{"compound": "H-terminated Si(001)-(2×1) under −1.5% in-plane strain", "system": "reaction Si2H6(g) + H* → SiH3* + SiH4(g) (exchange with a surface group; the molecule's Si atom gives one of its own H atoms to the leaving group, and takes the surface's) at a surface Si atom, 2.29 nm² cell", "method": "transition-state theory on HSE06-D3(BJ)//r²SCAN+rVV10", "remark": "not checked against measurements", "log10 of the rate coefficient in s⁻¹ for crossing the barrier out of the adsorbed state at 800 °C": 4.1, "log10 of the rate coefficient in s⁻¹ for crossing the barrier out of the adsorbed state at 1000 °C": 5.5}
{"compound": "clean Si(001)-2×1 with one Ge atom just underneath the site", "system": "reaction SiH4(g) → SiH3* + H* (dissociative adsorption) at the two atoms of one dimer (bare Si and bare Si), 2.36 nm² cell", "method": "transition-state theory on HSE06-D3(BJ)//r²SCAN+rVV10", "remark": "r2SCAN+rVV10 missed its lab check on barriers", "log10 of the rate coefficient in s⁻¹ for crossing the barrier out of the adsorbed state at 800 °C": 10.8, "log10 of the rate coefficient in s⁻¹ for crossing the barrier out of the adsorbed state at 1000 °C": 11.0}
{"compound": "SiO2(101) surface (α-cristobalite) bearing 4.9 OH/nm² as single silanols", "system": "reaction O-Hf(C5H5)(NMe2)2* + H → O-Hf(C5H5)(NMe2)* + HNMe2 (ligand's removal by a hydrogen atom; following O-H* + HfCp(NMe2)3 → O-Hf(C5H5)(NMe2)2* + HNMe2; the grafted Hf is bonded to one O of the surface), 1.63 nm² cell", "method": "transition-state theory on r²SCAN+rVV10", "remark": "not checked against measurements; the surface has already gained unpaired spins", "log10 of the rate coefficient in s⁻¹ for crossing the barrier out of the adsorbed state at 100 °C": 9.5, "log10 of the rate coefficient in s⁻¹ for crossing the barrier out of the adsorbed state at 200 °C": 10.3, "log10 of the rate coefficient in s⁻¹ for crossing the barrier out of the adsorbed state at 300 °C": 10.8, "log10 of the rate coefficient in s⁻¹ for crossing the barrier out of the adsorbed state at 400 °C": 11.1}